First-principles data

Compound & Case & Method & Remark & Ni 2p3/2 core-level shift with respect to the substrate line [eV] \\
\hline
bare (010) surface of NiSi (space group Pnma, b < a and b < c) & surface Ni atom (bonded to 4 Si, and to C of the adsorbate; level with the adsorbate-free surface's top heavy atom) beside reacted CF3COOH (split into OH (on Si) and C2F3O (on Ni and Si)), areal coverage of 0.89 per square nanometer & PBEsol ΔSCF on r2SCAN+rVV10 geometries & its lab check passed, but had no case like this; the thin slab distorts; the surface is metastable, as it has a lower form; other products may be lower & -0.67 \\